First-principles data

Q: What does DFT-r2SCAN give for Y3Cu3AlIn2 (Amm2)?
A: The average DOS within approximately ±0.4 eV of the Fermi level is 0.474 states/eV per atom.

Task: estimate the DFT-PBEsol result for Hg at the Ga position (Hg_Ga) (9-fold site) in LaPt6Ga4 (P-6m2) (1 out of 12).
Answer: average DOS within approximately ±0.4 eV of the Fermi level 0.408 states/eV per atom

Task: estimate the DFT-PBEsol result for the (11-20) surface of InAl3Sb4 (R3m) (4.4 Å film).
Answer: ionization potential 5.08 eV

Task: estimate the WC result for W at the Pt position (W_Pt) (site 1 of 2) in D0c Pt3Al (W doping level: 16.7%).
Answer: average DOS within approximately ±0.4 eV of the Fermi level 0.845 states/eV per atom

Q: What does DFT-PBEsol give for a neutral vacant Sc site (Va_Sc) in ScTaC2 (Pmmn) (32-atom simulation cell, with respect to the elemental phases)?
A: The formation energy E_f is 7.84 eV.

Q: What does DFT-r2SCAN give for the (110) surface of W2Mo3 (I4/mmm) (4.4 Å film)?
A: The average DOS within approximately ±0.2 eV of the Fermi level is 0.915 states/eV per atom.

Task: estimate the DFT (LDA) result for Ir substituting for As in CaIn2As2O7 (R32) (1 in 6).
Answer: calculated largest energy gap near the Fermi level 1.137 eV and calculated HOMO-LUMO gap 1.137 eV

Q: What does DFT-PBEsol give for a (11-20)-oriented surface of LaCoPoO6 (P312) (10.4 Å thick film)?
A: The electron affinity (EA) is 5.45 eV.

Task: estimate the PET-MAD-S 1.6 (machine-learned potential) result for Au8CuIn2 (Immm).
Answer: B0 102 GPa

Task: estimate the DFT-r2SCAN result for a neutral vacant As site (Va_As) (3-fold site) in Ba2Cd2As3 (C2/m) (42-atom simulation cell, with respect to the elemental phases) (remark: doubtful).
Answer: formation energy E_f 2.45 eV

Q: What does rVV10 give for P at the As position (P_As) in As2Te3 (P-1) (1 out of 14)?
A: The substitution energy E_sub is 0.42 eV.

Q: What does MACE-MPA-0+D3(BJ) (machine-learned potential) give for In2S2Se (R-3m)?
A: The elastic stiffness constant C44 is 17.53 GPa and the Voigt-Reuss-Hill Poisson ratio ν_VRH is 0.282.